Calculated properties

| compound | space group | system | method | offset ΔQ of the potential energy curve minima for charge states +2 and +1 [amu^½ Å] | maximum ionic displacement between the +2 and +1 charge states [Å] |
|---|---|---|---|---|---|
| MgO | Fm-3m | Hf on Mg's site, net spin 0 μB at charge +2 and 1 μB at charge +1 | r2SCAN | 1.12 | 0.11 |